Simulation summary

We ran PBE0-D3(BJ)//ωB97X-D3(BJ) on the gas-phase dissociative electron attachment e⁻ + SnCl3(O2CH) → SnCl3⁻ + O2CH (remark: not checked against measurements) and found that its thermochemical threshold at 0 K is -0.61 eV. When the gas-phase ion-pair formation e⁻ + CH2=NH → CH2⁺ + NH⁻ + e⁻ (parent molecule: methanimine) is calculated with r2SCAN-D4//ωB97X-D3(BJ) (remark: not checked against measurements), the thermochemical threshold at 0 K is 16.61 eV. We ran r2SCAN-D4//ωB97X-D3(BJ) on the gas-phase electron–MoClBr2 collision process yielding the MoBr2⁺ fragment ion, a neutral Cl atom and 2 free electrons (remark: not checked against measurements) and found that its thermochemical threshold at 0 K is 12.32 eV. We ran r2SCAN-D4//ωB97X-D3(BJ) on H⁺ fragment ion production via e⁻ + HOBr → BrO + H⁺ + 2e⁻ in the gas phase (remark: not checked against measurements) and found that its thermochemical threshold at 0 K is 17.48 eV. We ran PBE0-D3(BJ)//ωB97X-D3(BJ) on the gas-phase ion-pair formation e⁻ + TeHCl → TeCl⁺ + H⁻ + e⁻ (remark: not checked against measurements) and found that its thermochemical threshold at 0 K is 10.75 eV. When the electron-attachment-induced fragmentation of vapor-phase AlFCl2 into AlFCl⁻ and neutral Cl is calculated with CCSD(T)//ωB97X-D3(BJ) (remark: not checked against measurements), the thermochemical threshold at 0 K is 2.78 eV. We ran PBE0-D3(BJ)//ωB97X-D3(BJ) on the gas-phase dissociative ionization e⁻ + PdCp(NH2) → Pd(NH2)⁺ + Cp + 2 e⁻ (remark: not checked against measurements) and found that its thermochemical threshold at 0 K is 9.95 eV. We ran r2SCAN-D4//ωB97X-D3(BJ) on the gas-phase dissociative ionization e⁻ + Co(O)H2 → CoH2⁺ (rearranged) + O + 2 e⁻ (remark: not checked against measurements; the double hybrid and the other functionals disagree; a species has a lower, rearranged form; the neutral has a lower form) and found that its thermochemical threshold at 0 K is 11.54 eV. We ran r2SCAN-D4//ωB97X-D3(BJ) on the gas-phase electron–SiCl2(OSiH3) collision process yielding the SiCl(OSiH3)⁺ fragment ion, a neutral Cl atom and 2 free electrons (remark: not checked against measurements) and found that its thermochemical threshold at 0 K is 11.91 eV. When the gas-phase ion-pair formation e⁻ + Ge(tBu)Cl3 → GeCl3⁻ + tBu⁺ + e⁻ is calculated with ωB97M-V//ωB97X-D3(BJ) (remark: not checked against measurements), the thermochemical threshold at 0 K is 5.86 eV. We ran r2SCAN-D4//ωB97X-D3(BJ) on the gas-phase dissociative ionization e⁻ + YMe2(OH) → YMe(OH)⁺ + CH3 + 2 e⁻ (remark: not checked against measurements) and found that its thermochemical threshold at 0 K is 8.16 eV. When the electron-attachment-induced fragmentation of vapor-phase CFCl2Br into CCl2Br⁻ and neutral F is calculated with CCSD(T)//ωB97X-D3(BJ) (remark: not checked against measurements), the thermochemical threshold at 0 K is 2.28 eV. We ran B2GP-PLYP-D3(BJ)//ωB97X-D3(BJ) on the gas-phase dissociative electron attachment e⁻ + Cu(thd) → Cu + thd⁻ (thd: 2,2,6,6-tetramethyl-3,5-heptanedionato) (remark: not checked against measurements) and found that its thermochemical threshold at 0 K is 0.69 eV. When the gas-phase dissociative ionization e⁻ + IrFCl3 → IrFCl2⁺ + Cl + 2 e⁻ is calculated with r2SCAN-D4//ωB97X-D3(BJ) (remark: not checked against measurements; a ground state's spin is unsure), the thermochemical threshold at 0 K is 12.40 eV. We ran ωB97M-V//ωB97X-D3(BJ) on the gas-phase electron–AlH2Br collision process yielding the AlH2⁺ fragment ion, a neutral Br atom and 2 free electrons (remark: not checked against measurements) and found that its thermochemical threshold at 0 K is 11.40 eV. We ran r2SCAN-D4//ωB97X-D3(BJ) on the gas-phase dissociative ionization e⁻ + Co(SiCl3)(CO)2 → Co(CO)2⁺ + SiCl3 + 2 e⁻ (remark: not checked against measurements; a ground state's spin is unsure) and found that its thermochemical threshold at 0 K is 9.40 eV. When the gas-phase ion-pair formation e⁻ + B(NMe2) → B⁺ + NMe2⁻ + e⁻ is calculated with r2SCAN-D4//ωB97X-D3(BJ) (remark: not checked against measurements), the thermochemical threshold at 0 K is 13.33 eV. We ran PBE0-D3(BJ)//ωB97X-D3(BJ) on the polar dissociation of an isolated NbO2Cl molecule to NbOCl⁺ and O⁻ by electron impact (remark: not checked against measurements) and found that its thermochemical threshold at 0 K is 13.08 eV. When the gas-phase dissociative ionization e⁻ + AlCl3(py) → AlCl3⁺ + pyridine + 2 e⁻ (py: pyridine) is calculated with PBE0-D3(BJ)//ωB97X-D3(BJ) (remark: not checked against measurements), the thermochemical threshold at 0 K is 12.97 eV. We ran r2SCAN-D4//ωB97X-D3(BJ) on the polar dissociation of an isolated IrFCl2 molecule to IrFCl⁺ and Cl⁻ by electron impact (remark: not checked against measurements) and found that its thermochemical threshold at 0 K is 9.17 eV. When the electron-attachment-induced fragmentation of vapor-phase RuF3(OH) into RuF2(OH)⁻ and neutral F is calculated with B2GP-PLYP-D3(BJ)//ωB97X-D3(BJ) (remark: not checked against measurements; a ground state's spin is unsure), the thermochemical threshold at 0 K is 1.05 eV. We ran r2SCAN-D4//ωB97X-D3(BJ) on the gas-phase dissociative electron attachment e⁻ + MoCp2(OH)2 → MoCp2(OH)⁻ + OH (remark: not checked against measurements) and found that its thermochemical threshold at 0 K is 2.34 eV. When the gas-phase electron–CrH2 collision process yielding the CrH⁺ fragment ion, a neutral H atom and 2 free electrons is calculated with B2GP-PLYP-D3(BJ)//ωB97X-D3(BJ) (remark: not checked against measurements), the thermochemical threshold at 0 K is 9.54 eV. We ran CCSD(T)//ωB97X-D3(BJ) on the polar dissociation of an isolated ScBr2(NH2) molecule to ScBr(NH2)⁺ and Br⁻ by electron impact (remark: not checked against measurements) and found that its thermochemical threshold at 0 K is 7.91 eV.